the reaction Ir(Me-amd)(CO)2* → Ir(CO)2* + Me-amd* on Ir(111) precovered with 11.2 Al per nm² (1.61 nm² cell, Me-amd: N,N'-dimethylacetamidinate) was studied in rev-vdW-DF2 (remark: this method missed its lab check on clean surfaces' barriers; the surface itself rearranges; the search may have missed a lower arrangement of the layer), where its ETS relative to the gas-phase reactant equals -3.95 eV.
the reaction Hf(NH3)Br4* → Hf(NH2)Br4* + H* on Hf/N-terminated HfN(100) was studied in r²SCAN+rVV10//rev-vdW-DF2 (remark: this method puts whole depositions too far uphill), where its reaction energy relative to isolated adsorbed species, without coadsorbate interactions equals -0.75 eV.
A complex of a carbon atom occupying an oxygen lattice site and a tin atom occupying an indium lattice site in cubic indium oxide (charge-state-specific ground-state geometry) was studied in HSE06 (remark: the pair may not be bound; the supercell may bias an open shell's anisotropy; not checked against measurements), where its formation energy relative to the unstrained crystal at -1.5% hydrostatic volume strain, charge +2, Fermi energy at the valence band edge equals 80 meV, its formation energy relative to the unstrained crystal at +1.5% hydrostatic volume strain, charge +2, Fermi energy at the valence band edge equals -82 meV, its strain-induced change in formation energy of the defect in charge state +2 with the Fermi level at the valence band maximum, most favourable orientation, (001) biaxial strain of -2% equals -91 meV, its strain-induced change in formation energy of the defect in charge state +2 with the Fermi level at the valence band maximum, most favourable orientation, (001) biaxial strain of +2% equals -238 meV, its E_form(ε = -1%) − E_form(ε = 0), uniaxial σ ∥ [110], q = +2, EF = EV, lowest-energy orientation equals -62 meV and its E_form(ε = +1%) − E_form(ε = 0), uniaxial σ ∥ [110], q = +2, EF = EV, lowest-energy orientation equals -96 meV.
Within r²SCAN+rVV10 on rescaled r²SCAN geometries, S trapped at a vacancy of Al in Ni2Al3 (space group P-3m1) (the lowest of the inequivalent Al sites) (remark: not checked against measurements; the lowest interstitial has a host atom off its site, which may take a high barrier to reach; in the undisturbed crystal it would dissolve less, bind to vacancies more strongly and perhaps move faster; includes the vacancy's move to another kind of site) is found to have a log10 of the vacancy concentration per host atom required to trap 50% of the S at 100 °C of -41.6, a log10 of the vacancy concentration per host atom required to trap 50% of the S at 400 °C of -23.3 and a log10 of the vacancy concentration per host atom required to trap 50% of the S at 800 °C of -14.8.
The etch step (*Si)(*SiH)2SiBr + HCl(g) → (*Si)(*SiH)SiBrCl + *SiH2 (HCl breaking the Si-Si chain bond) on slab of Si(110) whose top-layer atoms are each capped with one H (1.25 nm² slab model) was studied in r²SCAN+rVV10, where its interatomic distance between the newly bonded Si and Cl atoms in the product equals 2.10 Å and its interatomic distance between the newly bonded Si and H atoms in the product equals 1.51 Å.
Within optB88-vdW//rev-vdW-DF2, CH₃OH* → CH₃O* + H* on the Si/Ti-terminated C54-TiSi₂(131) surface (lattice parameters a < b < c) (remark: not checked against measurements) is found to have a reaction energy relative to isolated adsorbed species, without coadsorbate interactions of -0.79 eV.
A complex of a nitrogen atom occupying an oxygen lattice site and a scandium atom occupying a hafnium lattice site in monoclinic hafnium oxide (charge +1, spin 1/2, on the O site with 3 Hf at a mean 2.08 Å, about C1 symmetry, nucleus: Hf with 6 O at 2.05 to 2.24 Å and 1 N at 2.22 Å, 2.22 Å from the atom with the most spin) was studied in DD-PBE0 on HSE06 geometries (remark: the isotropic part lacks core polarization), where its isotropic component of the ¹⁷⁷Hf hyperfine tensor equals -18.4 MHz and its dipolar ¹⁷⁷Hf hyperfine coupling constant T (A∥ = a_iso + 2T) equals -0.93 MHz.
the aqueous cleavage of the Si-C bond of Si(OH)3-CH3 (a cluster model of a low-k organosilicate) by water (2 further explicit waters, in pure water, direct path with no adduct) was studied in ωB97M-V/C-PCM//B3LYP-D4 (remark: this method missed its lab check), where its Gibbs free energy barrier at 25 °C (largest rise from the reactants or any preceding minimum) equals 222.8 kJ/mol and its per-bond log10 TST rate (rate in s⁻¹) in water alone at T = 25 °C equals -26.2.
Within r²SCAN+rVV10//rev-vdW-DF2, the reaction AlH3(N(CH3)3)* → AlH2(N(CH3)3)* + H* on Mo(110) precovered with 2.3 acac per nm² (1.75 nm² cell, acac: acetylacetonate) (remark: the same calculation in rev-vdW-DF2 missed its lab check on clean surfaces' barriers; the layer has a lower arrangement that the search missed; the clean surface's cell may differ in width) is found to have a transition-state destabilisation relative to the clean surface, both energies referenced to the gas (positive = less stable) of 0.44 eV.
Pt adatom on freestanding monolayer 1T-PtS₂ was studied in dielectric-dependent range-separated hybrid r²SCAN, where its ground-state charge for electron chemical potential at midgap equals 0.00 e, its highest stable charge state equals 1 e and its smallest stable q (signed) equals -1 e.
Y/Rh(111) (single adatom) was studied in transition-state theory on r²SCAN+rVV10 with PBEsol's prefactor (remark: this method missed its lab check on barriers; the slab's magnetism may be an artefact), where its jump rate per path along the easiest diffusion direction at 25 °C equals 1.7e+09 s⁻¹, its jump rate per path along the easiest diffusion direction at 100 °C equals 7e+09 s⁻¹, its jump rate per path along the easiest diffusion direction at 250 °C equals 3.4e+10 s⁻¹ and its jump rate per path along the easiest diffusion direction at 400 °C equals 8.2e+10 s⁻¹.
A vanadium atom occupying a zirconium lattice site in monoclinic zirconia (space group #14) (charge -2, spin 3/2, about C1 symmetry, nucleus: O with 3 Zr at 2.10 to 2.23 Å and 1 V at 2.26 Å, 2.26 Å from the atom with the most spin) was studied in HSE06, where its oxygen-17 hyperfine interaction tensor eigenvalue closest to zero equals -0.38 MHz, its principal component of A(¹⁷O) with the second-largest magnitude equals -2.03 MHz, its largest-magnitude principal value of the ¹⁷O hyperfine tensor equals -2.22 MHz and its core-polarisation term of the isotropic ¹⁷O HFCC equals 0.24 MHz.
Within RPBE on r²SCAN geometries, a molybdenum atom occupying a silicon lattice site in trinickel silicide (Ni₃Si) (space group #221) (element-rich limits at μi = μi(pure element) or where a vacancy formation energy reaches zero, other compounds neglected) (remark: not checked against measurements) is found to have a Mo impurity formation energy in the Ni-rich limit, referenced to bulk Mo of 0.12 eV and a Mo impurity formation energy in the Si-rich limit, referenced to bulk Mo of 1.82 eV.
Within r²SCAN ΔSCF, an O atom (neighbours Ga at 1.87 Å (which has 4 O), Zn at 1.94 Å (4 O), In at 2.13 Å (5 O); 2.86 Å from the defect) at an O vacancy (charge +2; the missing O was bonded to 1 In and 2 Zn; nearest metals Zn at 1.9 Å, Zn at 2.2 Å, Zn at 2.6 Å, In at 3.0 Å and In at 3.4 Å) in amorphous indium gallium zinc oxide with an atomic ratio of In:Ga:Zn = 1:1:4 (remark: not checked against measurements; a learned potential made the glass; without the cell's charged background, about 0.2 eV higher per unit of positive charge) is found to have an O 1s chemical shift in binding energy, referenced to the average of all O sites in the defect-free film of -0.29 eV.
interfacial V in the Ru(0001)/β-Si₃N₄(0001) coincidence-lattice supercell (substitutional on Ru (0.9 Å from the interface plane, one solute per 1.58 nm²), 25:3 commensurate cells, misorientation 30°, Si₃N₄ strains 2.6% and 2.6%) was studied in r2SCAN (remark: not checked against measurements; an idealized interface, with no sites tried inside the Si3N4), where its energy of the segregated solute minus that of the solute on a substitutional site in bulk Ru equals -0.56 eV.
zinc blende AlN co-doped with 12.5% Be and 12.5% Zr on the cation sites (cell and ions relaxed to zero stress, single Al₃₆Be₆Zr₆N₄₈ SQS cell) was studied in r²SCAN+rVV10, where its mean net Bader charge of Al equals 2.49 e, its mean net Bader charge of Zr equals 2.26 e, its mean net Bader charge of Be equals 1.73 e and its mean net Bader charge of N equals -2.36 e.
Within r²SCAN+rVV10, a Br atom (bonded to Ti, and to Al of the surface; Br-Ti 2.63 Å, Br-surface Al 2.41 Å) of intact adsorbed TiBr4 on bare α-Al2O3(0001) (coverage 0.73 per nm²) (remark: partly dissociated, with a bond stretched by over 18%) is found to have a vertical offset Δz from the highest non-H atom of the pre-adsorption surface of 2.7 Å.
Within rev-vdW-DF2//r²SCAN+rVV10, the reaction Si(HCOO)2* + HCOOH(g) → Si(HCOO)3* + H* (on O) at a top Si atom (originally bonded to 4 O) on amorphous SiO₂ with 1.4 free OH groups per square nanometre (A = 1.45 nm² per surface cell) (remark: not checked against measurements; a state is an ion pair, not a neutral adsorbed molecule; a state may be metastable; another Si also takes a fifth neighbour, which the equation doesn't show; one patch of a glass that a learned potential made; the site is in a strained three-membered ring; the surface is metastable, as it has a lower form) is found to have a ligand-uptake reaction energy of -0.33 eV.
polar o-HfO₂ co-doped on the cation sublattice with La (6.25%) and V (6.25%) (cell and ions relaxed to zero stress, single Hf₂₈La₂V₂O₆₄ SQS cell) was studied in r2SCAN (remark: linear only in small fields), where its mean static k value at fixed strain equals 31.6, its long-axis (a) static dielectric constant, strain-clamped equals 30.8, its low-frequency dielectric constant along [010], clamped cell equals 29.4 and its static relative permittivity εr along the polar c-axis at constant strain equals 34.5.
A Zn atom (bonded to 4 O at 1.91 to 2.11 Å) in a-Ga-Zn-O (cation ratio Ga:Zn = 1:1) (sample 5, generated by quenching, no defect introduced) was studied in HSE06 on r²SCAN geometries (remark: such values missed their lab check; a learned potential made the glass), where its ⁶⁷Zn quadrupolar coupling constant C_Q equals 33.5 MHz.
N on C's site next to a vacancy of C in 4H-SiC (space group P63mc) (on the hexagonal site of C and the quasi-cubic site of C, net spin 0 μB at charge +1 and 1 μB at charge 0, in a metastable form at charge 0) was studied in r2SCAN (remark: such values missed their lab check), where its luminescence band width at 0 K for capture of a hole by the defect with charge 0 equals 0.37 eV.
t-Hf₀.₅Zr₀.₅O₂:Ga (P42/nmc) with 12.5% Ga on the cation sublattice and 3.12% charge-compensating V_O on the O sublattice (epitaxially strained to the (001) plane of the polar phase at -2% biaxial strain, in its own lowest-energy orientation, single Hf₁₄Zr₁₄Ga₄O₆₂ SQS) was studied in r2SCAN (remark: the same calculation in r2SCAN+rVV10 missed its lab check; the tetragonal cell is distorted, and is tetragonal only on average), where its ΔE vs. polar Pca21 film equals -36.6 meV per formula unit.
Within ωB97M-V//ωB97X-D3(BJ), Ir(hfac)(CO) + HCl → IrH(hfac)Cl(CO) (gas phase, oxidative addition) (hfac: hexafluoroacetylacetonate) (remark: this method missed its lab check on transition metals' reaction enthalpies) is found to have a H(products) − H(reactants) at 298 K of -197.6 kJ/mol, a reaction Gibbs energy ΔrG at 100 °C and 1 bar of -143.7 kJ/mol, a reaction Gibbs energy ΔrG at 200 °C and 1 bar of -128.9 kJ/mol, a reaction Gibbs energy ΔrG at 300 °C and 1 bar of -114.2 kJ/mol and a reaction Gibbs energy ΔrG at 400 °C and 1 bar of -99.5 kJ/mol.
The reaction NH2(surface) + HF(g) → F(surface) + NH3(g) on β-Si3N4(10-10) with 4.5 NH2 and 4.5 NH per nm², after replacing 1.5 NH2 per nm² by F (1.32 nm² cell) was studied in r²SCAN+rVV10 (remark: not checked against measurements), where its mean energy change of the reaction on going from zero to this coverage equals -1.15 eV and its average reaction energy from 0.8 per nm² to this coverage equals -1.14 eV.
Interstitial vanadium in zinc-blende Si₀.₅Ge₀.₅ (space group #216) (an ordered alloy, charge +1, spin 2, about Td symmetry, nucleus: Si with 4 Ge at 2.38 to 2.46 Å and 1 V at 2.51 Å, 2.51 Å from the atom with the most spin, mean of 4 alike) was studied in DD-PBE0 on HSE06 geometries (remark: the ground state is unsure; a mean over unlike nuclei or directions), where its ∫(ρ↑ − ρ↓) dV over the atom's Voronoi cell equals 0.095 electrons.
a shorted capacitor of wurtzite AlN (0001) between Ru(0001) electrodes (8 cation planes thick, hcp Ru strained to fit the film, abrupt single-domain model, with 1/3 N removed for each outermost cation at its top interface, polarized away from the top interface, planes counted from the interface that the polarization points away from) was studied in r²SCAN+rVV10 (remark: not checked against measurements), where its polar cation–anion off-centring along the film normal in cation layer 8 equals 0.64 Å.
An ordered monolayer of the carboxylic acid C3H6O2 (R-COOH → RCOO* + H*, R = ethyl, H* on a surface anion) on unmodified AlN (10-10) surface (packing density 3.24 molecules/nm², 1 per supercell) was studied in BEEF-vdW on rev-vdW-DF2 geometries (remark: not checked against measurements), where its ΔE_rxn per molecule (vs uncoated surface + gas, negative if favourable) equals -4.43 eV.
the aqueous reaction H14F2Si10 (SMILES F[Si]1(F)[SiH]2[SiH2][SiH]3[SiH2][SiH]([SiH2]2)[SiH2][SiH]1[SiH2]3) + S(O)2(OH)(OOH) → H14F2OSi10 (SMILES F[Si]1(F)O[SiH]2[SiH2][SiH]3[SiH2][SiH]([SiH2]2)[SiH2][SiH]1[SiH2]3) + H2SO4 (pure water as a continuum only, non-dissociated solutes at 1 mol/L) was studied in ωB97M-V/C-PCM//B3LYP-D4 (remark: checked against only a few measurements), where its ΔG_rxn at 25 °C equals -542.4 kJ/mol.
interstitial O near the interface of Al2O3 on cation-terminated In0.5Ga0.5As(001) (9.0 Å into the In0.5Ga0.5As from interface 2, the lower cation-terminated (001) face of In0.5Ga0.5As against Al2O3, bonded to 1 As + 1 Ga at charge 0, bonded to 2 Ga + 2 In at charge -2, Fermi level at the VBM of In0.5Ga0.5As, against O2 molecules) was studied in r2SCAN (remark: one site in one model; its depth differs with its charge; not checked against measurements), where its E_f (q = -2) equals 0.37 eV.
Within HSE06, near-interface Si dangling bond (back bonds: 2 Si, 1 O) in SiO₂ on Si(001) (1.2 Å into the Si from interface 1, total charge 0, reaction: Si-H + NH3 → Si-NH2 + H2) (remark: one path at one site in one model; not checked against measurements) is found to have a ΔE‡ (forward) of 0.85 eV, a backward barrier of 0.90 eV and an energy difference between final and initial states, E_f − Ei of -0.06 eV.
the reaction Ti(C2H5)CpCl2* → TiCpCl2* + C2H5* on Al-terminated γ-TiAl(110) was studied in harmonic transition-state theory on r²SCAN+rVV10//rev-vdW-DF2 (remark: the same calculation in rev-vdW-DF2 missed its lab check on barriers; the energy of spin polarization is rev-vdW-DF2's; the program warned about an electronic state; the slab's lower magnetic state isn't used), where its 200 °C forward rate constant, log10(k/s⁻¹) equals 5.4, its 300 °C forward rate constant, log10(k/s⁻¹) equals 6.9, its 400 °C forward rate constant, log10(k/s⁻¹) equals 8.0 and its log10 of the site-normalized backward rate constant in s⁻¹ at unit coverages, 300 °C equals 1.6.
Zn-substituted rocksalt MgO (8 Zn_Mg per 16-f.u. cell) (a single unstressed quasi-random cell) was studied in r²SCAN+rVV10 (remark: not checked against measurements), where its energy ΔE relative to a phase-separated mixture of 0.5 MgO (B1) and 0.5 ZnO (B4) equals 71.2 meV per formula unit.